DFT results

rev-vdW-DF2 gives the reaction AlH(acac)* → Al(acac)* + H* on Mo(110) (acac: acetylacetonate) (remark: this method puts whole depositions too far uphill) an energy of reaction with all species adsorbed separately of -0.30 eV.
transition-state theory on HSE06-D3(BJ)//r2SCAN+rVV10 predicts that the reaction O-H* + RuCp2 → O-Ru(C5H5)* + CpH (RuCp2 = bis(cyclopentadienyl)ruthenium) at a full inhibitor layer of bis(dimethylamino)dimethylsilane (bound by SiMe2(NMe2)2 + H* → SiC4H12N* + C2H7N; 0.7 per nm²) on model SiOCH: methylated a-SiO2, 2.8 Si-CH3 nm⁻², 1.4 OH nm⁻² (in-plane cell area 1.45 nm², pressure of the gas 10 Pa) (remark: not checked against measurements; one patch of a glass that a learned potential made; the slab may have a lower form; with estimated vibrations) has a log10 of net reaction events per site per second at 150 °C, disregarding competing reactions of -26.2, a log10 of net reaction events per site per second at 250 °C, disregarding competing reactions of -20.3 and a log10 of net reaction events per site per second at 350 °C, disregarding competing reactions of -16.6.
r2SCAN+rVV10//rev-vdW-DF2 gives the (102) orthorhombic Ni2Si surface in Pnma, no. 62 (outer planes as cut: Ni/Si/Si/Si at depths of 0.0/0.2/0.3/0.4 Å, axes: 5.0 × 3.7 × 7.0 Å) (remark: not checked against measurements) a vacuum work function of 4.82 eV. Experiment gives Ni2Si (Pnma) a work function of 4.94 eV.
HSE06 gives an interstitial O2 molecule in amorphous InGaZnO4 of low density (5.53 g/cm³) (at a site beside a void where it rests at charge 0 as a triplet O2 molecule, with O bonded to no metal, and O bonded to no metal) (remark: a learned potential made the glass; not checked against measurements, and a related check on crystals missed; one site in one model; includes a lasting rearrangement of the glass) an effective two-electron correlation energy (U_eff) of -0.17 eV.
r2SCAN+rVV10 gives Zn/Ta co-doped zinc-blende AlN (16.7% Zn and 8.33% Ta, as fractions of cation sites) (fully relaxed, single Al36Zn8Ta4N48 SQS) (remark: not checked against measurements) a cell parameter a of 4.442 angstrom.
rev-vdW-DF2//r2SCAN+rVV10 predicts that iPrOH adsorbed on Si(111), with one H on each top Si atom (undissociated, 0.87 molecules/nm²) (remark: not checked against measurements) has an E_slab+ads − E_slab − E_ads,free of -0.27 eV.
CCSD(T)//ωB97X-D3(BJ) predicts that the gas-phase dissociative electron attachment e⁻ + MoO2FCl → MoO2F + Cl⁻ (remark: not checked against measurements; some of this molecule's thresholds have a large triples correction) has a thermodynamic threshold energy at 0 K of 0.71 eV.
r2SCAN+rVV10 gives a Cl atom (bonded to 3 Ru of the surface; one of 2 alike) of reacted PCl3 (split into ClP (on O and Ru) and 2 × Cl (on Ru)) on Ru(0001) with a quarter monolayer of atomic oxygen adsorbed at hcp hollows in a (2×2) arrangement (at a coverage of 0.99/nm²) (remark: other products may be lower) a shortest Cl–Ru bond length to the surface of 2.45 angstrom, a longest Cl–Ru bond length to the surface of 2.51 angstrom and a height relative to the topmost heavy atom of the surface before adsorption of 0.8 angstrom.